DFT results

OH-terminated SiO₂(101) (α-cristobalite, single silanols, 4.9 OH nm⁻²), etch step (*O)3SiF + HCl(g) + H2O(g) → (*O)2SiClF + *OH + H2O(g) (HCl breaking the Si-O back bond, with H2O as the proton's relay), 1.63 nm² cell by HSE06-D3(BJ)//r2SCAN+rVV10 with a ωB97M-V cluster correction (remark: not checked against measurements; a better way to the gas may need less) → energy required to desorb the volatile reaction product 0.56 eV